Computed values

With the study of adsorption in HSE06 (starting from r2SCAN's structures), we obtain for the (10-14) NdAlO3 surface [R-3c, rhombohedral] (slab: large) an adsorption energy E_ads of OH calculated with the HSE06 hybrid functional of 1.32 eV. With the study of adsorption in HSE06 (starting from r2SCAN's structures), we obtain for the (31-1) Mg3Os2O8 surface [C2/m, monoclinic] (slab: large) an adsorption energy E_ads of OH calculated with the HSE06 hybrid functional of 0.42 eV. Calculations on the (100) surface of MnTiO4 [Cmmm] (slab: large) with the study of adsorption in HSE06 (starting from r2SCAN's structures) yield an adsorption energy E_ads of OH calculated with the HSE06 hybrid functional of 1.90 eV. Calculations on the (0001) surface of KNb3Mo2O14 [R-3m] (slab: large) with the study of adsorption in HSE06 (starting from r2SCAN's structures) yield an adsorption energy E_ads of OH calculated with the HSE06 hybrid functional of 2.57 eV. Calculations on the (01-12) GdCuO2 surface [R-3m, rhombohedral] with the study of adsorption in HSE06 (starting from r2SCAN's structures) yield an adsorption energy E_ads of OH calculated with the HSE06 hybrid functional of 0.32 eV. Calculations on the (001) Fe2Mo3O12 surface [P21/c, monoclinic] with the study of adsorption in HSE06 (starting from r2SCAN's structures) yield an adsorption energy E_ads of OH calculated with the HSE06 hybrid functional of 2.48 eV. Calculations on the (001) surface of Ca4Ti3O10 [Pbca] (slab: large) with the study of adsorption in HSE06 (starting from r2SCAN's structures) yield an adsorption energy E_ads of OH calculated with the HSE06 hybrid functional of 1.51 eV. With the study of adsorption in HSE06 (starting from r2SCAN's structures), we obtain for the (100) GaRhO3 surface [C2/m, monoclinic] (slab: large) an adsorption energy E_ads of OH calculated with the HSE06 hybrid functional of 0.58 eV. Calculations on the (010) Bi8Al2CrSi9O36 surface [Pm, monoclinic] (slab: large) with the study of adsorption in HSE06 (starting from r2SCAN's structures) (remark: on one of two sides that nearly tie) yield an adsorption energy E_ads of OH calculated with the HSE06 hybrid functional of 2.61 eV. Calculations on the (0001) surface of Sn5Ta4O15 [P-3m1] (slab: large) with the study of adsorption in HSE06 (starting from r2SCAN's structures) yield an adsorption energy E_ads of OH calculated with the HSE06 hybrid functional of 1.60 eV. With the study of adsorption in HSE06 (starting from r2SCAN's structures), we obtain for the (110) InGa7O12 surface [P-1, triclinic] an adsorption energy E_ads of OH calculated with the HSE06 hybrid functional of 2.45 eV. Calculations on the (100) surface of orthorhombic Cr2Mo3O12 [Pbcn] (slab: large) with the study of adsorption in HSE06 (starting from r2SCAN's structures) yield an adsorption energy E_ads of OH calculated with the HSE06 hybrid functional of 1.34 eV.